DFT (r2SCAN) predicts that the (110) surface plane of Re2TaTi (Fm-3m) has a work function Φ of 4.69 eV.

DFT (r2SCAN) gives the (111) surface plane of BeNiMg2Ge2 (P-4m2) (non-spin-polarized) a work function Φ of 4.28 eV.

DFT (PBEsol) predicts that the (001) surface plane of ordered OsGe0.25Si0.75 (P4/mmm) has a work function Φ of 4.45 eV.

DFT (r2SCAN) gives the (11-1) surface plane of ThYB5 (P21/c) a work function Φ of 2.78 eV.

DFT (r2SCAN) predicts that the (103) surface plane of Sc2BiO2 (I4/mmm) has a work function Φ of 3.76 eV.

DFT (r2SCAN) predicts that the (105) surface plane of RhHoGe2 (Immm) has a work function Φ of 4.19 eV.

DFT (r2SCAN) gives the (01-11) surface plane of TiSc2C3 (P-3m1) a work function Φ of 2.92 eV.

DFT (r2SCAN) predicts that the (10-1) surface plane of Sc4Lu2SiS5 (C2/m) has a work function Φ of 2.84 eV.

DFT (r2SCAN) gives the (101) surface plane of MoNbSi4 (P4/mmm) a work function Φ of 4.94 eV.

DFT (r2SCAN) predicts that the (10-17) surface plane of AlCu2Ca (R-3m) has a work function Φ of 3.44 eV.

DFT (PBEsol) predicts that the (113) surface plane of Mo3Hf5O (P4/mmm) has a work function Φ of 3.82 eV.

DFT (r2SCAN) predicts that the (01-15) surface plane of GaMgLi2 (R-3m) has a work function Φ of 3.30 eV.

DFT (r2SCAN) predicts that the (10-11) surface plane of rhenium triboride (P-3m1) has a work function Φ of 4.95 eV.

DFT (PBEsol) predicts that the (311) surface of rock-salt SnP (Fm-3m) has a work function Φ of 4.64 eV.

DFT (r2SCAN) gives the (111) surface plane of PtNiFe2 (P4/mmm) a work function Φ of 4.87 eV.

r2SCAN+rVV10 gives the (001) surface plane of InAc5Te4 (I4/m) a work function Φ of 2.81 eV.